First-principles data

GGA-PBEsol predicts that TiNbGe (I4/mmm) has a softest optical mode frequency at q = 0 (negative if unstable) of 114.0 cm-1.
LDA predicts that the (10-10) surface of Y3Sb2S (P-3m1) (14.4 Å film) has a vacuum work function of 3.66 eV.
r²SCAN predicts that I replacing Te (ITe) (next to 4 Ge and 2 Sn) in Ge$_{3}$Se$_{4}$Sn$_{3}$Te$_{2}$ (Cm) (1 in 6) has a unit-cell parameter a of 18.55 Å, a lattice parameter b of 4.187 Å, a unit-cell parameter c of 8.739 Å, a mean distance between the dopant and its 6 nearest neighbours of 3.283 Å and a per-atom volume change ΔV/V$_{0}$ of 0.906 %.
Measurements on Ag (phase not stated) find a work function of 4.46 eV (average of reported values). BLYP predicts that the (10-11) surface of hcp Ag (P63/mmc) (4.4 Å film) has a vacuum work function of 4.18 eV.
HSE06 gives a neutral Sc-on-Bi antisite defect (ScBi) in a sheet of BiScTe$_{3}$ (35-atom cell) (remark: doubtful) a conduction band minimum below the vacuum level of 4.56 eV.
BEEF-vdW gives the (11$\bar{2}$0) surface plane of CaSi$_{4}$Sr (P$\bar{3}$m1) (5.9 Å film) (remark: doubtful) an electronic density of states near the Fermi level (within about 0.2 eV) of 0.405 states/eV per atom.
HSE06 predicts that the (0001) surface plane of In$_{3}$Mg$_{4}$ (P6$_{3}$/m) (5.3 Å film) (remark: doubtful: it includes the strain energy of another functional's geometry) has a surface formation energy of 0.50 J/m^2.
GGA-PBEsol predicts that Pt substituting for Li (site 3 of 3) in β-Li3TaO4 (C2/c) (1 in 12) has a net spin magnetisation per cell of 1 Bohr magnetons and a maximum spin magnetic moment on a single atom of 0.547 Bohr magnetons.
HSE12s predicts that the (1 1 0) surface plane of KNa$_{2}$P (Fm$\bar{3}$m) (5.1 Å film) has a valence band maximum below the vacuum level of 2.38 eV.
GGA-PBEsol gives CrTa$_{8}$ (I4/mmm) a softest optical mode frequency at q = 0 (negative if unstable) of 78.60 cm-1.
optB88-vdW predicts that C substituting for B in Y2Ru2BSi2 (C2/m) (1 in 4) (remark: doubtful: it includes the strain energy of another functional's geometry) has a substitution energy E$_{sub}$ of 0.25 eV.
GGA-PBEsol predicts that the (1 0 0) surface plane of Au$_{3}$Ni$_{4}$ (I4/mmm) (4.1 Å film) has a vacuum work function of 4.76 eV.
GGA-PBEsol predicts that Mg replacing Sn (MgSn) in rutile tin dioxide (1 in 8) (remark: doubtful: the moment doesn't fit the electron count, so bands are partly filled on this k-mesh) has a net spin magnetisation per cell of 1.654 Bohr magnetons and a maximum spin magnetic moment on a single atom of 0.191 Bohr magnetons.
AM05+U gives a neutral missing vanadium atom (Va$_{V}$) in ScVO$_{4}$ (scandium vanadate) (P2/c) (48-atom cell) a net spin magnetisation per cell of 4.996 Bohr magnetons and a maximum spin magnetic moment on a single atom of 1.050 Bohr magnetons.
r²SCAN predicts that Cl replacing Se (ClSe) (next to 1 Nb and 2 Ti) in a sheet of Nb$_{2}$Se$_{6}$Ti (1 in 18) has a unit-cell parameter a of 3.533 Å, a lattice parameter b of 18.36 Å, a thickness between the outermost atoms of 3.655 Å, a mean distance between the dopant and its 3 nearest neighbours of 2.633 Å and a change in the in-plane area per atom of 0.449 %.
LDA gives Al$_{5}$CoCu$_{2}$NiRu (Amm2) a magnetic moment of 0.00 Bohr magnetons per atom.
r²SCAN predicts that the (0 1 0) surface plane of Ag$_{2}$CdSSe$_{3}$Si (Cm) (8.2 Å film) has a computed smallest valence-to-conduction band gap at the same k-point of 1.649 eV.
r2SCAN+D3(BJ)-ATM predicts that the (1 0 0) surface plane of O$_{6}$TiZr$_{2}$ (P4$_{2}$/mnm) (4.8 Å film) has a surface formation energy of 1.24 J/m^2.
r²SCAN predicts that Sc replacing Hf (ScHf) (site 1 of 2) in C$_{5}$Hf$_{4}$Zr$_{2}$ (R$\bar{3}$m) (1 in 12) has an electronic density of states near the Fermi level (within about 0.4 eV) of 0.320 states/eV per atom.
GGA-PBEsol predicts that Fe replacing Rh (FeRh) in AgRh$_{2}$Sn$_{4}$ (R$\bar{3}$m) (1 in 8) (remark: doubtful) has a net spin magnetisation per cell of 1.193 Bohr magnetons.
GGA-PBEsol gives a neutral Se-on-Ge antisite defect (SeGe) (next to 4 S, 1 Se and 1 Te) in Ge$_{6}$S$_{3}$Se$_{2}$Te (Cm) (36-atom cell, from the pure elements) (remark: doubtful) a defect formation enthalpy ΔH$_{f}$ of 1.31 eV.
r²SCAN gives Rh2AsBi (P21/c) a unit-cell parameter a of 7.765 Å, a lattice parameter b of 6.552 Å, a unit-cell parameter c of 5.889 Å, a ρ of 10.97 g/cc, an average distance from each atom to its closest neighbor of 2.505 Å and a β angle of the conventional unit cell of 98.20 deg.
EAM (force field) gives Pt8AgAu (P2/m) an aggregate shear-wave velocity V$_{S}$ of 1.581 km s⁻¹ and a Θ$_{D}$ (elastic) of 214.4 K.
r²SCAN predicts that a neutral missing Cd atom (VCd) (site 1 of 2) in CdO$_{3}$Zn$_{2}$ (Pm) (24-atom cell, from the pure elements) has a defect formation enthalpy ΔH$_{f}$ of 5.10 eV.